Simulation summary

With r²SCAN+rVV10, we obtain for ZrO2:(Y,V) in the polar Pca2₁ phase, on 3.12% and 3.12% of cation sites respectively (zero external stress, one special quasi-random Zr30YVO64 cell, domain-wall-free switching with interchange of the spacer and polar layers) an average anion displacement relative to the cations of 0.527 Å and a mean effective charge of an anion over its switching displacement of -1.96 e.
Calculations on CH3CHOH on the Ir(111) surface at a hexafluoroacetylacetonate precoverage of 1.9 nm⁻² (1.61 nm² cell, hfac: hexafluoroacetylacetonate) with rev-vdW-DF2 (remark: this method missed its lab check on clean surfaces) yield a ΔE_form with CH4, H2O and H2 gases as the energy reference of 1.11 eV.